full-Heusler Ga2IrLi / DFT (PBE) / D_calc 9.94 g/cm3 / formation energy with respect to competing phases -68 meV/atom / energy of cohesion 4.03 eV per atom / density of states at the Fermi energy 0.41 per eV per atom
IrNb (space group P4/mmm, No. 123) / DFT (r2SCAN) / formation energy per atom -0.59 eV per atom
BaF6Ni2 (space group Fm-3m, No. 225) / DFT (PBE) / maximum on-site magnetic moment 1.55 μB / magnetisation μ0M 0.00 T / E(lowest non-FM order) − E(FM) -198 meV per magnetic atom
F2Mn (space group P-3m1, No. 164) / r²SCAN+U (remark: the magnetic order is undecided) / maximum on-site magnetic moment 4.29 μB / magnetisation μ0M 1.42 T / E(lowest non-FM order) − E(FM) 0.0 meV per magnetic atom; vs experiment: F2Mn (rutile, P42/mnm): ordered moment 5 μB (for Mn)
NiZrF6 (space group Fm-3m) / DFT (r2SCAN) / computed Eg (direct) 3.62 eV
Ga2I8Pd (space group C2/m, No. 12) / rev-vdW-DF2 / D_calc 4.90 g/cm3 / formation energy with respect to competing phases 7 meV/atom
B2BeW2 (space group Immm, No. 71) / DFT (r2SCAN) / atomic volume 9.8 Å3/atom
Rh2Sm (space group P6/mmm, No. 191) / DFT (PBE) / D_calc 9.51 g/cm3 / density of states at the Fermi energy 1.78 per eV per atom
MgPt2Zr (space group P4/mmm, No. 123) / DFT (r2SCAN) / formation energy per atom -0.98 eV per atom
Mn3SiU2 (space group P63/mmc, No. 194) / DFT (r2SCAN) / atomic volume 15.7 Å3/atom
Cr2VO7 (space group P63) / r²SCAN+U / volumetric strain ΔV/V0 due to filling with Li -9.4 % / average Li insertion potential vs. Li metal 3.40 V / mean binding energy of lithium atoms occupying interstitial voids 3.40 eV per atom / incorporated Li content x (atoms/f.u.) 1 / ΔE vs. competing phases (Li-filled host) 66 meV/atom
BaZn4 (space group I4/mmm, No. 139) / DFT (r2SCAN) / net magnetic moment μ 0.00 μB/atom